Simulation summary

| Formula | System | Method | Remark | Result |
|---|---|---|---|---|
| α-cristobalite SiO2(101) with 4.9 Cl per nm² | etch step (*O)3SiCl + HCl(g) + H2O(g) → (*O)2SiCl2 + *OH + H2O(g) (HCl breaking the Si-O back bond, with H2O as the proton's relay), 1.63 nm² cell | HSE06-D3(BJ)//r2SCAN+rVV10 with a CCSD(T) cluster correction | r2SCAN+rVV10 missed its lab check on barriers | E(TS) − E(adsorbed reactants) 1.70 eV; transition-state energy relative to the separated reactants 1.16 eV; ΔE‡_rev (adsorbed products → TS) 0.13 eV |
| β-Si₃N₄(0001) surface with 6.0 NH₂ groups and 6.0 NH groups per nm² | etch step (*N)2(*NH)Si(CH3) + HF(g) + H2O(g) → (*N)2(*NH)SiF + CH4(g) + H2O(g) (HF replacing CH3, with H2O as the proton's relay), A_cell = 1.50 nm² | RPBE//r2SCAN+rVV10 | r2SCAN+rVV10 missed its lab check on barriers; a proton is already shared or passed in the adsorbed state | E(TS) − E(adsorbed reactants) 2.12 eV |
| Ge(111) with a full layer of H, one on each top Ge atom | etch step I(g) → I (on its neighbour Ge), with the surface's Ge-Ge (the named bond) parted, which frees GeI3 (the first reaction of I• near the Ge-Ge back bond of (*Ge)GeI3), 1.25 nm² slab cell | HSE06-D3(BJ)//r2SCAN+rVV10 with a ωB97M-V cluster correction | r2SCAN+rVV10 missed its lab check on barriers; a barrierless path may exist; a lower path may exist; another bond may react more easily; semilocal DFT tends to lower or remove radicals' barriers | forward activation barrier starting from the adsorbed reactant 1.00 eV; reverse activation energy 1.43 eV |
| (100)-oriented silicon (2×1 surface, 1 NH₂ + 1 H on each dimer, all NH₂ on one side of the dimer row) | etch step (*Si)2(*SiH)Si(NH2) + HF(g) → (*Si)(*SiH)SiF(NH2) + *SiH (HF breaking the Si-Si back bond), A_cell = 1.18 nm² | HSE06-D3(BJ)//r2SCAN+rVV10 | r2SCAN+rVV10 missed its lab check on barriers | E(TS) − E(adsorbed reactants) 1.96 eV; transition-state energy relative to the separated reactants 1.21 eV; reverse activation energy 1.75 eV |